Computed values

1. ordered Hf0.5Ti0.5VO4 (Pm): PW91 (remark: doubtful: it includes the strain energy of another functional's geometry) energy of mixing ΔE_mix (reference states: TiVO4 and HfVO4, both in space group Pmc21) -1.998 meV/atom